First-principles data

PBEsol on rescaled r2SCAN geometries gives the complex formed by two interstitial oxygen atoms in CuAl2 [No. 140] (θ-phase supercell with 96 sites, d(O–O) = 4.42 Å, no host neighbors in common, O–Al CN = 4 for each O) (remark: not checked against measurements) a binding energy E_b (positive values indicate an attractive interaction) of -0.052 eV.
rev-vdW-DF2 gives isolated Ga atom on defective free-standing ML 1H-TaS2 (one V_S, upper S sublayer) (remark: the same calculation in r2SCAN+rVV10 missed its lab check; a site away from the opening is lower) a binding energy at the most stable site, relative to the free atom (positive = bound) of 2.78 eV, a relative energy of the deepest site (zero: Ga atom in its bulk) of -0.12 eV and an energy change from an adatom on the pristine sheet to the most stable site of 0.46 eV.
PBEsol on rescaled r2SCAN geometries gives the titanium–carbon pair, where titanium replaces aluminum and carbon is displaced from the center of a vacant nickel site, in NiAl [No. 221] (CsCl-type structure, 108-site supercell, pair separation 4.54 Å, lattice-site separation 4.75 Å, no shared host neighbors, C coordinated by 1 Ni and 4 Al) (remark: not checked against measurements; the lone C has another site of nearly the same energy; may include binding to the vacancy beside C) a binding energy E_b (positive values indicate an attractive interaction) of 0.035 eV.
RPBE on r2SCAN+rVV10 geometries gives one Fe atom on free-standing monolayer graphene with three missing atoms forming a trivacancy (remark: the same calculation in r2SCAN+rVV10 missed its lab check) a binding energy at the most stable site, relative to the free atom (positive = bound) of 5.30 eV and an energy change from an adatom on the pristine sheet to the most stable site of -5.33 eV.